Calculations on Sc₂AlN₃ (C2/m, monoclinic) (uniaxial strain ε = -3% along [100]) with DFT (PBEsol) yield a strain energy of 12.94 meV/atom and a tension-positive uniaxial stress of -13.25 GPa.
With DFT (r2SCAN), we obtain for PtPdSi₂ (Pmc2₁, orthorhombic) (uniaxial strain ε = +1% along [001]) a lattice parameter along the a axis of 3.520 Å, a lattice parameter b of 6.031 Å, a c-axis length of 5.657 Å, a mass per unit volume of 9.890 g/cm³, an average nearest-neighbour interatomic distance of 2.432 Å and a shortest Pd nearest-neighbour distance of 2.444 Å.
With DFT (PBE), we obtain for alpha-quartz GeO2 (P3221) a total energy with respect to the I-4m2 structure of -4.75 meV/atom.
With DFT (r2SCAN), we obtain for LuTe2 (P4/nmm) a heat of formation of -1.16 eV/atom.